First-principles data

HgZn2In2I6 [P-1] by r2SCAN+rVV10 -> magnitude of the In quadrupole coupling constant 98.5 MHz, highest In NQR frequency 15.7 MHz
TaNb2In [P4/mmm] by r²SCAN -> magnitude of the Nb quadrupole coupling constant 63.1 MHz, highest Nb NQR frequency 10.3 MHz, EFG Vzz (In) 4.36 ×10²¹ V/m², asymmetry parameter of the electric field gradient at In 0.00, magnitude of the In quadrupole coupling constant 81.3 MHz, highest In NQR frequency 13.6 MHz
Al1 La1 Mg1 Pd2 [P4/nmm] by r²SCAN -> magnitude of the Mg quadrupole coupling constant 0.953 MHz, highest Mg NQR frequency 0.286 MHz, EFG Vzz (Al) -0.37 ×10²¹ V/m², asymmetry parameter of the electric field gradient at Al 0.00, magnitude of the Al quadrupole coupling constant 1.31 MHz, highest Al NQR frequency 0.393 MHz
Au1 Ca1 Mg2 [Cmcm] by r²SCAN -> magnitude of the Mg quadrupole coupling constant 4.52 MHz, highest Mg NQR frequency 1.21 MHz
C15H13KN2OS2 [P-1] by r2SCAN+rVV10 -> magnitude of the O quadrupole coupling constant 10.1 MHz, highest O NQR frequency 2.94 MHz
Mn1 P1 Ti1 [P6̄2m] by r²SCAN -> magnitude of the Mn quadrupole coupling constant 6.55 MHz, highest Mn NQR frequency 1.96 MHz
C20H14BN [P21] by r2SCAN+rVV10 -> magnitude of the N quadrupole coupling constant 2.16 MHz, highest N NQR frequency 1.80 MHz
Ba3 Cr2 O9 Ta1 [Ama2] by r2SCAN+U -> magnitude of the Ta quadrupole coupling constant 321 MHz, highest Ta NQR frequency 67.6 MHz
NaSrHoBr6 [P-31c] by r2SCAN+rVV10 -> magnitude of the Sr quadrupole coupling constant 14.7 MHz, highest Sr NQR frequency 2.45 MHz, EFG Vzz (Br) -9.99 ×10²¹ V/m², asymmetry parameter of the electric field gradient at Br 0.75, magnitude of the Br quadrupole coupling constant 74.6 MHz, highest Br NQR frequency 40.7 MHz
Al1 La3 Mg1 S7 [P6₃] by r²SCAN -> magnitude of the Mg quadrupole coupling constant 0.428 MHz, highest Mg NQR frequency 0.128 MHz, EFG Vzz (Al) -0.42 ×10²¹ V/m², asymmetry parameter of the electric field gradient at Al 0.00, magnitude of the Al quadrupole coupling constant 1.50 MHz, highest Al NQR frequency 0.449 MHz
B1 Mo1 Ru1 [Pnma] by r²SCAN -> magnitude of the Ru quadrupole coupling constant 97.3 MHz, highest Ru NQR frequency 28.4 MHz, EFG Vzz (B) 0.76 ×10²¹ V/m², asymmetry parameter of the electric field gradient at B 0.87, magnitude of the B quadrupole coupling constant 0.749 MHz, highest B NQR frequency 0.419 MHz
CaGaGe [Pnma] by r²SCAN -> magnitude of the Ga quadrupole coupling constant 15.8 MHz, highest Ga NQR frequency 8.68 MHz, EFG Vzz (Ge) 8.16 ×10²¹ V/m², asymmetry parameter of the electric field gradient at Ge 0.34, magnitude of the Ge quadrupole coupling constant 38.7 MHz, highest Ge NQR frequency 6.38 MHz
B1 Rh4 Y2 Zn2 [I4/mmm] by r²SCAN -> magnitude of the Zn quadrupole coupling constant 0.798 MHz, highest Zn NQR frequency 0.239 MHz, EFG Vzz (B) 1.58 ×10²¹ V/m², asymmetry parameter of the electric field gradient at B 0.00, magnitude of the B quadrupole coupling constant 1.55 MHz, highest B NQR frequency 0.777 MHz
Bi2 Hf3 Mn1 Zr3 [P6̄2m] by r²SCAN -> magnitude of the Zr quadrupole coupling constant 13.0 MHz, highest Zr NQR frequency 3.78 MHz, EFG Vzz (Mn) 2.77 ×10²¹ V/m², asymmetry parameter of the electric field gradient at Mn 0.05, magnitude of the Mn quadrupole coupling constant 22.1 MHz, highest Mn NQR frequency 6.64 MHz
Ce1 Ga1 Ni1 [Pnma] by r²SCAN -> magnitude of the Ga quadrupole coupling constant 9.00 MHz, highest Ga NQR frequency 4.66 MHz
LiSrGdSe3 [C2/m] by r2SCAN+rVV10 -> magnitude of the Sr quadrupole coupling constant 21.7 MHz, highest Sr NQR frequency 3.60 MHz, EFG Vzz (Gd) -1.23 ×10²¹ V/m², asymmetry parameter of the electric field gradient at Gd 0.60, magnitude of the Gd quadrupole coupling constant 37.8 MHz, highest Gd NQR frequency 20.0 MHz
Au1 K4 O4 [I4/m] by r²SCAN -> magnitude of the O quadrupole coupling constant 7.88 MHz, highest O NQR frequency 2.32 MHz
Cr1 Ga1 Se3 [Pnma] by r²SCAN -> magnitude of the Cr quadrupole coupling constant 3.62 MHz, highest Cr NQR frequency 1.90 MHz
Ag14 Cu1 In1 [Amm2] by r²SCAN -> magnitude of the In quadrupole coupling constant 24.1 MHz, highest In NQR frequency 3.92 MHz
Cu1 F6 Li1 Mg1 [P4₂nm] by r²SCAN -> magnitude of the Cu quadrupole coupling constant 0.869 MHz, highest Cu NQR frequency 0.482 MHz, EFG Vzz (Mg) 0.54 ×10²¹ V/m², asymmetry parameter of the electric field gradient at Mg 0.45, magnitude of the Mg quadrupole coupling constant 2.60 MHz, highest Mg NQR frequency 0.753 MHz
Al2 Pd8 Zn1 [C2/m] by r²SCAN -> magnitude of the Al quadrupole coupling constant 3.86 MHz, highest Al NQR frequency 1.11 MHz
Nb1 Pd1 Zn2 [P4/mmm] by r²SCAN -> magnitude of the Pd quadrupole coupling constant 30.8 MHz, highest Pd NQR frequency 9.24 MHz, EFG Vzz (Zn) -2.28 ×10²¹ V/m², asymmetry parameter of the electric field gradient at Zn 0.00, magnitude of the Zn quadrupole coupling constant 6.72 MHz, highest Zn NQR frequency 2.02 MHz
Mn1 Pt9 Sb2 [P4/mmm] by r²SCAN -> magnitude of the Sb quadrupole coupling constant 27.5 MHz, highest Sb NQR frequency 8.26 MHz
Lu2 Pb1 Pd2 [P4/mbm] by r²SCAN -> magnitude of the Pd quadrupole coupling constant 164 MHz, highest Pd NQR frequency 46.7 MHz, EFG Vzz (Pb) 20.1 ×10²¹ V/m², asymmetry parameter of the electric field gradient at Pb 0.00
CaTiAs2 [R-3m] by r²SCAN -> magnitude of the Ti quadrupole coupling constant 8.50 MHz, highest Ti NQR frequency 1.82 MHz, EFG Vzz (As) -2.83 ×10²¹ V/m², asymmetry parameter of the electric field gradient at As 0.00, magnitude of the As quadrupole coupling constant 21.3 MHz, highest As NQR frequency 10.7 MHz
Ga2 Mg1 Ni1 Pd4 [P4/mmm] by r²SCAN -> magnitude of the Ni quadrupole coupling constant 14.4 MHz, highest Ni NQR frequency 7.18 MHz, EFG Vzz (Pd) -5.57 ×10²¹ V/m², asymmetry parameter of the electric field gradient at Pd 0.75, magnitude of the Pd quadrupole coupling constant 88.9 MHz, highest Pd NQR frequency 24.5 MHz
Mo6 Nb1 Ti1 [Amm2] by r²SCAN -> magnitude of the Nb quadrupole coupling constant 5.25 MHz, highest Nb NQR frequency 0.864 MHz
Li8HfO6 [R-3] by r²SCAN -> magnitude of the O quadrupole coupling constant 0.622 MHz, highest O NQR frequency 0.174 MHz
Hf2 Pt9 Sb1 [P4/mmm] by r²SCAN -> magnitude of the Sb quadrupole coupling constant 89.3 MHz, highest Sb NQR frequency 26.8 MHz
Nb3Ru4Cu [I4/mmm] by r²SCAN -> magnitude of the Cu quadrupole coupling constant 3.63 MHz, highest Cu NQR frequency 1.82 MHz
Cu1 Mn1 Pt1 S4 [Imma] by r²SCAN -> magnitude of the Mn quadrupole coupling constant 10.6 MHz, highest Mn NQR frequency 2.99 MHz
As2 Ba2 O1 Zn2 [C2/m] by r²SCAN -> magnitude of the Zn quadrupole coupling constant 7.91 MHz, highest Zn NQR frequency 2.16 MHz, EFG Vzz (As) -4.50 ×10²¹ V/m², asymmetry parameter of the electric field gradient at As 0.72, magnitude of the As quadrupole coupling constant 33.8 MHz, highest As NQR frequency 18.3 MHz